Simulation summary

Calculations on RuMn2Si (Pmmm, No. 47) with DFT (PBEsol) (remark: doubtful) yield a formation energy from the elements of -0.3 eV/atom.
Calculations on AlB2-type VB2 (P6/mmm, No. 191) (uniaxial [0001] strain of +3%, laterally clamped) with DFT (PBEsol) (remark: without LO-TO splitting) yield a top zone-centre optical mode of 944 1/cm.
Calculations on ZnCd3STe3 (P3m1, No. 156) with DFT (PBEsol) yield a compression modulus of 46 GPa.
With rev-vdW-DF2, we obtain for ZrMo3CN3 (P3m1) (on the lattice of TiMo3CN3) a N(E) within ~0.2 eV of EF of 0.371 states/eV per atom.
With HSE06 hybrid DFT, we obtain for Hg3ZnSTe3 (R3m) a calculated bandgap of 0.5 eV.
Calculations on Rb2NaInI4 (P2/m) (+0.75% biaxial strain in the (100) plane) with WC yield a calculated bandgap of 2.7 eV.
Calculations on CrN2 (P63/mmc, No. 194) with PET-OMat-S (machine-learned potential) yield a volume of 8 Å3/atom.
Experimentally, TiBaS3 (hexagonal, P63cm) has a band gap of 0.3 eV (approximate value). Calculations on TiBaS3 (R-3c, No. 167) with MS1 yield a calculated bandgap of 0.4 eV.
With r2SCAN meta-GGA, we obtain for AlGa3As3Sb (R3m, No. 160) (sheared by +3.6% between the [0001] and [1-100] axes) a frequency of the lowest Γ-point optical mode (negative values denote imaginary frequencies) of 43.69 1/cm.
Calculations on SnPb5S5Te (P3m1, No. 156) with rVV10 yield a volume of 29 Å3/atom.
With HSE06 hybrid DFT, we obtain for Ir3Ta (P63/mmc, No. 194) a N(E) within ~0.2 eV of EF of 0.259 states/eV per atom.
Calculations on AuInTe4 (C2/m) with v2-sregTM yield a N(E) within ~0.2 eV of EF of 0.503 states/eV per atom.
With DFT (PBEsol), we obtain for TaTi2Si3 (P2/m, No. 10) an average of the 12 shortest interatomic distances from the Si site of 2.736 angstrom.
Calculations on Al2Os2LaB (P4/mmm, No. 123) with BLYP yield a N(E) within ~0.2 eV of EF of 0.344 states/eV per atom.
With DFT (PBEsol), we obtain for Sc4La3BiO12 (P1) an average electronic part of the relative permittivity of 5.362 and a directionally averaged long-wavelength refractive index of 2.316.
With PET-MAD-S 1.6 (machine-learned potential), we obtain for Sn2Ge3S2Te3 (Cm) (+1% uniaxial strain along [100], other dimensions held) (remark: without LO-TO splitting) a top zone-centre optical mode of 258 1/cm.